{"formula": "bare (110) face of tungsten", "case": "reaction HfCp2Cl2 → Hf(C5H5)2Cl* + Cl* (HfCp2Cl2 = dichlorobis(cyclopentadienyl)hafnium) at a full inhibitor layer of aniline (bound by aniline → C6H6N* + ½ H2; 2.0 per nm²), less one molecule per cell,, slab cell with a surface area of 1.48 nm²", "xc": "rev-vdW-DF2//r2SCAN+rVV10", "remark": "not checked against measurements", "transition-state energy (relative to the separated reactants) [eV]": -1.15, "activation barrier (from the adsorbed state) [eV]": 0.24, "reaction energy (from the separated reactants to the adsorbed products) [eV]": -1.66}
{"formula": "TS for inward diffusion of N at Ru(0001)", "case": "the most weakly bound atom of an adsorbed layer of 10.5 N atoms/nm² (6 per cell), with the others left on the surface, between its most stable site up to 2.15 Å deep and that 2.15 to 4.3 Å deep", "xc": "rev-vdW-DF2", "vibrational frequency of N in the fixed host (lower of two modes across the path) [cm⁻¹]": 699, "vibrational frequency of N in the fixed host (higher of two modes across the path) [cm⁻¹]": 777}
{"formula": "amorphous InGaZnO4 with a low mass density of 5.24 g cm⁻³", "case": "O atom (neighbours Ga at 1.77 Å (which has 4 O), Zn at 1.96 Å (4 O), Zn at 1.97 Å (4 O); 2.96 Å from the defect) at an O vacancy holding one H (charge +1; as H on metal; the missing O was bonded to 2 Ga and 1 Zn; nearest metals Ga at 1.8 Å, Zn at 2.0 Å, Ga at 2.7 Å, Zn at 3.1 Å and Zn at 3.6 Å)", "xc": "r²SCAN", "remark": "not checked against measurements; a learned potential made the glass; without the cell's charged background, about 0.2 eV higher per unit of positive charge; with the core hole its sign may differ", "initial-state O 1s binding-energy shift (relative to its element's mean in the defect-free film) [eV]": 0.24, "initial-state O 1s binding-energy shift (relative to the same atom without the defect) [eV]": 0.49}
{"formula": "cobalt disilicide", "sg": "Fm-3m, cubic", "case": "Al-on-Si substitution", "xc": "RPBE on r2SCAN geometries", "remark": "not checked against measurements", "solution energy (against bulk Al and bulk Si) [eV]": 0.13}
{"formula": "corundum (alumina)", "case": "Ba-on-Al substitution", "xc": "r2SCAN with HSE06 band edges + a polaron self-interaction correction", "remark": "the host's gap may be too narrow; this method missed its lab check", "transition level above valence band (0/-1) [eV]": 2.50, "transition level below conduction band (0/-1) [eV]": 5.61}
{"formula": "Mo(C6H6)2 adsorbed on Mo(321)", "xc": "detailed balance with unit sticking on rev-vdW-DF2", "remark": "this method missed its lab check on binding energies", "log10 of the desorption rate constant in s⁻¹ (200 °C)": -35.6, "log10 of the desorption rate constant in s⁻¹ (300 °C)": -26.5, "log10 of the desorption rate constant in s⁻¹ (400 °C)": -20.1}
{"formula": "2H-molybdenum ditelluride", "sg": "P6_3/mmc, hexagonal", "case": "Sn-on-Te substitution", "xc": "DD-RSH-CAM", "remark": "a charge may not be stable", "zero phonon line (hole capture at charge -1) [eV]": 0.67, "relaxation energy (hole capture at charge -1) [eV]": 0.28, "mean phonon energy (hole capture at charge -1) [meV]": 10, "lower bound on the Huang Rhys factor (hole capture at charge -1)": 27.8, "classical barrier to nonradiative capture (hole capture at charge -1) [eV]": 0.13, "emission peak if radiative (hole capture at charge -1) [eV]": 0.39}
{"formula": "Si–Si bond cleavage by water in the Si cluster model SiH2(OH)-Si(OH)3 in the aqueous phase", "case": "microsolvated by 3 additional waters, in pure water, associative channel", "xc": "r2SCAN-D4/SMD//B3LYP-D4", "remark": "this method missed its lab check; the change with temperature is unreliable", "log10 of the Eyring rate per bond in s⁻¹ (80 °C, in pure water)": -4.9, "log10 of the Eyring rate per bond in s⁻¹ (160 °C, in pure water)": -3.4}
{"formula": "AlN with 27.1% cation-site Sc doping in the layered-hexagonal (h-BN-type) phase, layers held planar", "case": "on a wurtzite-phase (0001) template at -1% epitaxial strain, single quasirandom Al35Sc13N48 supercell", "xc": "HSE06 on r2SCAN+rVV10 geometries", "remark": "not checked against measurements", "energy relative to the wurtzite film [meV per formula unit]": 345.3}
{"formula": "an isolated pair of neutral Mo and Xe atoms", "case": "lowest electronic state found, relative to the separate atoms", "xc": "scalar-relativistic ωB97M-V", "remark": "not checked against measurements", "interaction energy (0.35 Å apart) [eV]": 8657.5, "interaction energy (0.4 Å apart) [eV]": 5963.4, "interaction energy (0.45 Å apart) [eV]": 4298.6, "interaction energy (0.5 Å apart) [eV]": 3201.4, "interaction energy (0.6 Å apart) [eV]": 1840.6, "interaction energy (0.7 Å apart) [eV]": 1070.1}
{"formula": "O3/Si0.5Ge0.5(100) with OH bonded to the dimer Si and H bonded to the dimer Ge, alternating from side to side along the row", "case": "coverage 0.82 per nm², reacted: split into 3 × O (on Si), 2 O-O bonds opened", "xc": "HSE06-D3//r2SCAN+rVV10", "remark": "not checked against measurements; one random arrangement of the alloy; other products may be lower", "reactive adsorption energy from the gas (negative if exothermic) [eV]": -12.48}
{"formula": "NH3 on Si-terminated TaSi2(10-12)", "xc": "rev-vdW-DF2", "remark": "this method missed its lab check", "adsorption energy (negative if bound) [eV]": -0.89}
{"formula": "the gas-phase reaction In(NH2)3 → In(NH2)2 + NH2", "xc": "PBE0-D3(BJ)", "remark": "not checked against measurements", "bond dissociation enthalpy at 298 K [kJ/mol]": 285.6, "reaction entropy at 298 K and 1 bar [J/(mol K)]": 164}
{"formula": "α-cristobalite SiO2(101) slab terminated by 2.4 Me3SiO and 2.4 OH groups per nm² of surface", "case": "Ga atom (bonded to 3 C, and to O of the surface) of intact adsorbed GaMe3, 0.61 nm⁻² coverage", "xc": "HSE06 ΔSCF on r2SCAN+rVV10 geometries", "remark": "its lab check passed, but had no case like this; one of several forms of this termination; its calibration, in a metal, may not carry over", "core-level Ga 2p3/2 binding energy (from the vacuum level of the adsorbate-free surface, calibrated to one measured line) [eV]": 1121.27}
{"formula": "cleavage of the Si–Si bond in the Si cluster model Si(OH)3-SiH3 by aqueous NH2O⁻", "case": "with 3 extra explicit water molecules and 1 M etchant, via an associative route", "xc": "LC-ωPBE-D3(BJ)/SMD//B3LYP-D4", "remark": "this method missed its lab check; the change with temperature is unreliable; B3LYP-D4 and ωB97M-V disagree, so the saddle may be misplaced", "log10 of the Eyring rate per bond in s⁻¹ (80 °C, 1 mol/L of etchant)": 4.6}
{"formula": "adsorbate-free Ir (111) facet", "case": "C atom (in CH2; bonded to 2 H, and to 2 Ir of the surface) of the adsorbed product of the step Me* → CH2* + H* (earlier: Me is adsorbed alone), 0.98 nm⁻² coverage", "xc": "PBEsol ΔSCF on r2SCAN+rVV10 geometries", "remark": "the product may have lower forms", "core-level C 1s binding energy (from the Fermi level, calibrated to one measured line) [eV]": 283.22}